Simulation summary

[r2SCAN+rVV10] Cu(111) bonded to ZrO2(001) (baddeleyite structure) (remark: this method failed a lab check: a work of adhesion's change between two substrates): work of interfacial separation per unit area = 1.05 J/m2, work of adhesion (limited to the metal's work of cohesion) = 1.05 J/m2, Young–Dupré contact angle = 116 degrees; vs experiment: Cu on ZrO2: work of adhesion = 0.65 J/m² (liquid metal)
[r2SCAN+rVV10] cubic SrS(100)/wurtz-stannite AgCd2GaS4(100): interface separation energy = 0.47 J/m2, d_min (film–substrate) = 2.65 Å, interface dipole Δ = -1.90 eV